{"formula": "monoclinic PbP", "sg": "C2/m, No. 12", "xc": "LDA", "remark": "doubtful: it includes the strain energy of another functional's geometry", "enthalpy of formation [eV per atom]": 0.15}
{"formula": "cubic CuIr", "sg": "Pm-3m, No. 221", "xc": "r²SCAN", "remark": "doubtful: it includes the strain energy of another functional's geometry", "enthalpy of formation [eV per atom]": 0.29}
{"formula": "hexagonal RhRu5", "sg": "P-6m2, No. 187", "xc": "TPSS", "remark": "doubtful: it includes the strain energy of another functional's geometry", "enthalpy of formation [eV per atom]": 0.01}
{"formula": "hexagonal ZnSiN2", "sg": "P-6m2, No. 187", "xc": "rVV10", "enthalpy of formation [eV per atom]": 0.35}
{"formula": "hexagonal Au9Pd13Eu4", "sg": "P-6m2, No. 187", "xc": "PBE+U", "enthalpy of formation [eV per atom]": -0.29}
{"formula": "cubic MnFeLa2O6", "sg": "Fm-3m, No. 225", "xc": "LDA", "enthalpy of formation [eV per atom]": -2.84}
{"formula": "TaW3", "sg": "Ama2", "xc": "MACE-MPA-0 (machine-learned potential)", "enthalpy of formation [eV per atom]": 0.06}
{"formula": "monoclinic PtTiSe4", "sg": "P2/m, No. 10", "xc": "PET-MAD-S 1.6 (machine-learned potential)", "remark": "doubtful: it includes the strain energy of another functional's geometry", "enthalpy of formation [eV per atom]": -0.79}